A (001) slab of Eu₂Cu(SO₄)₂(TeO₃)₂ in #2 (a half layer of Cu termination above O) was studied in r²SCAN, where its magnetic moment within the atomic spheres of the uppermost Cu atoms equals 0.59 Bohr magnetons and its magnetic moment within the atomic spheres of the uppermost Eu atoms equals 6.04 Bohr magnetons.
Within r²SCAN, a (110) slab of CrAu₄ in #87 (Au termination above Au and Cr) is found to have a magnetic moment within the atomic spheres of the uppermost Cr atoms of 3.75 Bohr magnetons.
A (113̄) slab of La₂MgIrO₆ in #14 (O termination above 3 O) was studied in r²SCAN, where its magnetic moment within the atomic spheres of the uppermost Ir atoms equals 0.55 Bohr magnetons.
A (100) slab of Ba₂CrO₄ in #62 (Ba termination above 3 O, Cr and BaO) was studied in r²SCAN+U, where its magnetic moment within the atomic spheres of the uppermost Cr atoms equals 1.47 Bohr magnetons.